Simulation summary

Formula & Space group & System & Method & Remark & Result \\
\hline
C3H3InO6 & P63, no. 173 & self-localized hole & r2SCAN+rVV10 & - & self-trapping energy 1.08 eV; trap level above the valence band edge 3.10 eV; lattice deformation energy 2.02 eV \\
Cd1 Mg1 O2 & R-3m, no. 166 & small electron polaron & r²SCAN & no self-trapped carrier was found & self-trapping energy 0.00 eV \\
titanite-type CaAlSiO4F & - & self-localized hole & r²SCAN & - & self-trapping energy 0.91 eV; trap level above the valence band edge 2.40 eV; lattice deformation energy 1.49 eV; migration barrier 0.31 eV \\
Ba1 F6 Ti1 & R-3m, no. 166 & self-localized hole & r²SCAN & - & self-trapping energy 1.45 eV; trap level above the valence band edge 3.62 eV; lattice deformation energy 2.17 eV; migration barrier 0.05 eV \\
monoclinic NaSbS2 & - & small electron polaron & r²SCAN & no self-trapped carrier was found & self-trapping energy 0.00 eV \\
CuMg2GaSe4 & I-42m & self-trapped hole & r²SCAN & no self-trapped carrier was found & self-trapping energy 0.00 eV \\
ZnSc2O4 & Fd-3m & self-trapped electron & r²SCAN & no self-trapped carrier was found & self-trapping energy 0.00 eV \\
Mg3 O4 Zn1 & P4/mmm, no. 123 & small electron polaron & r²SCAN & no self-trapped carrier was found & self-trapping energy 0.00 eV \\
In1 Na3 Se6 Tm2 & C2/m, no. 12 & self-localized hole & r2SCAN+rVV10 & no self-trapped carrier was found & self-trapping energy 0.00 eV \\
Cd1 K2 O2 & Pbcn, no. 60 & small electron polaron & r²SCAN & no self-trapped carrier was found & self-trapping energy 0.00 eV \\
karrooite (MgTi2O5) & Cmcm, no. 63 & self-localized hole & r²SCAN & - & self-trapping energy 0.59 eV; trap level above the valence band edge 2.06 eV; lattice deformation energy 1.47 eV \\
Cu2In2Te3S & C2 & self-trapped hole & r2SCAN+rVV10 & no self-trapped carrier was found & self-trapping energy 0.00 eV \\
Na14Cd2O9 & P-3 & self-trapped hole & r²SCAN & - & self-trapping energy 0.66 eV; trap level above the valence band edge 1.46 eV; lattice deformation energy 0.80 eV \\
tetragonal perovskite BaTiO3 & - & self-localized hole & r²SCAN & By its imaginary polar vibration the perfect crystal would distort at 0 K, and these numbers are for the undistorted form & self-trapping energy 0.20 eV; trap level above the valence band edge 0.87 eV; lattice deformation energy 0.67 eV; migration barrier 0.03 eV \\
Cd1 Cl1 S2 Sb1 & Pnma, no. 62 & small electron polaron & r²SCAN & no self-trapped carrier was found & self-trapping energy 0.00 eV \\
Cd1 Te2 Zn1 & Cm, no. 8 & small electron polaron & r2SCAN+rVV10 & no self-trapped carrier was found & self-trapping energy 0.00 eV \\
Ag1 Sc1 Se2 & P-3m1, no. 164 & self-localized hole & r²SCAN & no self-trapped carrier was found & self-trapping energy 0.00 eV \\
Cu3 S8 Ta2 Tl3 & C2, no. 5 & small electron polaron & r2SCAN+rVV10 & no self-trapped carrier was found & self-trapping energy 0.00 eV \\
2H-GaSb & - & self-localized hole & r2SCAN+rVV10 & no self-trapped carrier was found & self-trapping energy 0.00 eV \\
Al1 Ga3 P4 & I-42m, no. 121 & self-localized hole & r²SCAN & no self-trapped carrier was found & self-trapping energy 0.00 eV \\
Be1 Mg1 S2 & I-42d, no. 122 & self-localized hole & r²SCAN & no self-trapped carrier was found & self-trapping energy 0.00 eV \\
Au1 Ba1 F1 S1 & Cmme, no. 67 & self-localized hole & r²SCAN & no self-trapped carrier was found & self-trapping energy 0.00 eV \\
Ag1 Bi2 Cl1 Se3 & P21/m, no. 11 & self-localized hole & r2SCAN+rVV10 & no self-trapped carrier was found & self-trapping energy 0.00 eV \\
C10 Cl8 & P21/c, no. 14 & self-localized hole & r2SCAN+rVV10 & no self-trapped carrier was found & self-trapping energy 0.00 eV \\